Simulation summary

* In₂Sn₂O₅ [P2₁/m]: r²SCAN+rVV10 magnetization M 0.00 Bohr magnetons per atom
* CaCuGe₂O₆ [C2/c]: r²SCAN+U largest site-resolved magnetic moment 0.76 μ_B, magnetisation μ_0M 0.00 T, energy by which FM order is favored over the best competing order -4 meV per magnetic atom
* AlPSe₄ [I-4]: r²SCAN atomic volume 26.8 Å³/atom
* MgTiO₂ [R3m]: HSE06 calculated energy band gap 1.61 eV
* Rb₂KI₂ (01-13) surface [P3m1]: r²SCAN+rVV10 specific surface energy 0.14 J m-2
* Li₂Pd₂H (010) surface [Cmce]: PBEsol specific surface energy 1.04 J m-2
* SrY₂NiO₅ [Pbcm]: r²SCAN+U atomic volume 14.1 Å³/atom
* Fe₂Ge [Pbcm]: r²SCAN shear modulus G 35 GPa, Young's modulus 96 GPa
* AlSnTe [R-3m]: r²SCAN atomic volume 33.5 Å³/atom
* Li₁₁Cr₃Ti₄O₁₈ [C2/m]: r²SCAN+U formation energy per atom -2.72 eV/atom
* Si₂O₃S [P2₁]: r²SCAN+rVV10 atomic volume 15.8 Å³/atom
* Nb₂V₄InSn (112) surface [P4/mmm]: PBEsol work function 4.60 eV
* Rb₃AgO(NO₃)F [P-62m], non-spin-polarized: r²SCAN formation energy per atom -1.30 eV/atom
* BaGe₂As₂ [P4₂mc]: r²SCAN shear modulus G 31 GPa, Young's modulus 78 GPa
* ScWGe₂ [Pnma]: r²SCAN theoretical density 8.98 g cm⁻³, decomposition energy (negative if stable) 56 meV per atom, cohesive energy of the solid 5.33 eV/atom, density of states at the Fermi level 0.31 per eV per atom
* Mn₃Al₄Si₂ [C2]: r²SCAN atomic volume 12.9 Å³/atom
* WMn₃Al₄Si₄ [P4/nmm]: r²SCAN bulk modulus 187 GPa
* WMn₂B₂C [Cmmm]: r²SCAN theoretical density 9.99 g cm⁻³, decomposition energy (negative if stable) 83 meV per atom, cohesive energy of the solid 6.01 eV/atom, density of states at the Fermi level 0.31 per eV per atom
* NiN₂O₂F₄ [C2/m]: r²SCAN+rVV10 (remark: the magnetic order is undecided) largest site-resolved magnetic moment 1.69 μ_B, magnetisation μ_0M 0.23 T, energy by which FM order is favored over the best competing order 0.0 meV per magnetic atom
* W2Re10C7 [R-3m], (10-17) surface: r²SCAN work function 4.89 eV
* Lu₂SiBr₂ [P-3m1]: r²SCAN+D4 theoretical density 6.54 g cm⁻³, decomposition energy (negative if stable) -8 meV per atom
* NbNiC [P4/nmm]: PBEsol formation energy per atom -0.38 eV/atom
* W₂MnB₄ (110) surface [Immm]: PBEsol work function 4.87 eV
* ZrV₂O₆ [Pnma]: r²SCAN+U (remark: the magnetic order is undecided) magnetization M 0.22 Bohr magnetons per atom
* ScInHfS5 [P63mc]: r²SCAN+rVV10 theoretical density 4.47 g cm⁻³, decomposition energy (negative if stable) 103 meV per atom, cohesive energy of the solid 5.12 eV/atom
* GaZrO₄ [P2₁/c]: r²SCAN theoretical density 5.21 g cm⁻³, decomposition energy (negative if stable) 121 meV per atom, cohesive energy of the solid 5.94 eV/atom
* Co₂CrGe Heusler alloy: r²SCAN+rVV10 shear modulus G 102 GPa, Young's modulus 266 GPa
* BaGe₂ [P-3m1]: r²SCAN shear modulus G 31 GPa, Young's modulus 77 GPa
* AuAl [Pnma], non-spin-polarized: r²SCAN formation energy per atom -0.40 eV/atom; vs measured: AuAl (phase not stated): formation enthalpy = -77.4 kJ/mol (assumed ordered)
* K4Cr4Te7Se [R3m]: r²SCAN+rVV10 bulk modulus 40 GPa
* Au₂RuSe₃ [Pca2₁]: r²SCAN+rVV10 theoretical density 10.72 g cm⁻³, decomposition energy (negative if stable) 186 meV per atom, cohesive energy of the solid 3.86 eV/atom, density of states at the Fermi level 0.32 per eV per atom
* CuAuTa₂Se₅ [P2₁/m]: r²SCAN+rVV10 formation energy per atom -0.64 eV/atom